Simulation summary

ordered AlAs0.5Sb0.5 (space group No. 25) | DFT (r2SCAN) | mass density 3.996 g/cm^3 | mean distance to the closest neighbouring atom 2.546 Å | lattice parameter along the a axis 4.195 Å | unit-cell parameter b 4.195 Å | length of lattice vector c 17.75 Å | mean Al-site bond distance (CN = 4) 2.569 Å
InGaCdO4 (space group R3m) | DFT (PBE) | E_form -1.49 eV atom⁻¹
SiO2 (space group P6222), -2% biaxial strain in the (11-20) plane | DFT (r2SCAN) | εzz (z normal to the (11-20) plane) 2.097 %
cesium silver bismuth chloride double perovskite, -2.4% (111) biaxial strain | DFT (r2SCAN) | effective mass of electrons 0.39 m₀
Co2PdSi6 (space group No. 164) | DFT (PBE) | DOS within ~0.2 eV of EF 0.256 states/eV per atom
ordered Cd0.5Zn0.5S (space group No. 186), +2% biaxial strain in (10-10), no Poisson relaxation | DFT (PBEsol) | lowest optical-branch frequency at the BZ center (negative for an imaginary mode) 39.18 cm-1
InScAl2O6 (space group No. 14), +0.5% (001) biaxial strain | PET-MAD-S 1.6 (machine-learned potential) | atomic volume 10.9 A^3/atom
AgSbTeSe (space group No. 160) | DFT (r2SCAN) (remark: doubtful) | DOS within ~0.2 eV of EF 0.080 states/eV per atom
GaAl2BN4 (space group Pmm2) | optB88-vdW | effective mass of electrons 0.36 m₀
Ir3Te5Se (space group No. 8), +1.6% biaxial strain in (010), no Poisson relaxation | LAK | DOS within ~0.2 eV of EF 0.195 states/eV per atom | energy relative to the unstrained structure 7.531 meV/atom | average in-plane normal stress (+ tensile, − compressive) 3.003 GPa
Sr2LaNbO6 (space group No. 25), -3% (001) biaxial strain | DFT (PBEsol) (remark: doubtful) | harmonic mean of the directional hole effective masses 2.787 m₀
B3 hafnium nitride | DFT (PBEsol) | DOS within ~0.2 eV of EF 0.320 states/eV per atom | average band velocity magnitude at EF 7.445 10⁵ m/s
TiMo3N4 (space group No. 10), +1.6% (001) biaxial strain | DFT (PBEsol) | atomic volume 9.9 A^3/atom
ordered Sc0.5In0.5N (space group No. 123), +3% [001] uniaxial strain | PBE+D3(BJ)-ATM | atomic volume 12.2 A^3/atom
K2SeBr6 (space group Fm-3m) | PBEsol+D3(BJ) (remark: doubtful) | harmonic mean of the directional hole effective masses 0.847 m₀
TiMoS4 (space group No. 187), cell parameters taken from WMoS4 | PBE+D3(BJ) | bulk elastic modulus 57 GPa
tantalum (space group No. 229) | revPBE | DOS within ~0.2 eV of EF 1.365 states/eV per atom | average band velocity magnitude at EF 5.775 10⁵ m/s
LaTi2BiO6 (space group No. 155) | SCAN (remark: doubtful: it includes the strain energy of another functional's geometry) | E_form -2.90 eV atom⁻¹
lithium disilicate (space group No. 37), +3% (001) biaxial strain | DFT (PBEsol) (remark: doubtful) | harmonic mean of the directional hole effective masses 3.944 m₀
As2Se3, sheet, on the lattice of As2S3 | PBEsol+D3 | electron affinity (EA) 3.83 eV
GeCSi2O8 (space group No. 143), at 15 GPa | DFT (PBE) | effective mass of electrons 0.73 m₀
ZrPdS4 (space group No. 10) | rVV10 | bulk elastic modulus 40 GPa
TaNbRu5Pt (space group No. 25), -3% (001) biaxial strain | DFT (PBE) | DOS within ~0.2 eV of EF 0.994 states/eV per atom | energy relative to the unstrained structure 36.37 meV/atom | average in-plane normal stress (+ tensile, − compressive) -12.45 GPa
ordered Mg0.5Zn0.5 (space group No. 221), at 2.5 GPa | DFT (r2SCAN) | atomic volume 16.6 A^3/atom